Simulation summary

| Formula | System | Theory | Remark | ICOHP_avg,before of retained Ga–As back bonds for surface Ga that ends up bonded to 1 added F [eV] | Bond-averaged ICOHP for intact back bonds from surface Ga with 1 added F to neighboring As, after modification [eV] |
|---|---|---|---|---|---|
| initially bare GaAs(110), after adsorbing 13.3 F per nm² | 1.35 nm² cell | r²SCAN+rVV10 | a rebuilt layer, which a real surface needn't reach; from a provisional projection | -4.90 | -5.11 |